amorphous In-Ga-Zn oxide (In:Ga:Zn = 1:1:2), O atom (neighbours Zn at 1.89 Å (which has 4 O), Zn at 1.91 Å (4 O), In at 2.13 Å (6 O)), defect-free, quenched sample 8 | r²SCAN (remark: not checked against measurements; a learned potential made the glass) | initial-state O 1s core-level binding energy shift relative to the O average in the defect-free film -0.56 eV
short-circuited Ru(0001)/Pca2_1-HfO2(111)/Ru(0001) heterostructure, 6 cation planes thick, hcp Ru strained to fit the film, abrupt single-domain model, polarization counted from cubic fluorite, with 1/2 N added for each outermost cation at its top interface, polarized away from the top interface | RPBE on r²SCAN+rVV10 geometries (remark: not checked against measurements) | out-of-plane electric field E_z inside the film (negative if antiparallel to P) -1.1 MV/cm
bare Ge(100), with buckled dimers (p(2×2)), reaction H2S → SH* + H* (dissociative adsorption), 1.28 nm² cell | r²SCAN+rVV10 | H-Ge bond length of the newly formed bond in the product 1.53 Å | S-Ge bond length of the newly formed bond in the product 2.26 Å
wet-etch reaction in which aqueous HF2⁻ breaks the Si-Si bond of silicon modeled as a SiF3-Si(OH)3 cluster, plus 3 explicit H2O, etchant conc. 1 M, proceeding associatively | B3LYP-D4/C-PCM (remark: this method missed its lab check) | G(top) − G(bottom) at 25 °C for the two points that set the ωB97M-V barrier 77.8 kJ/mol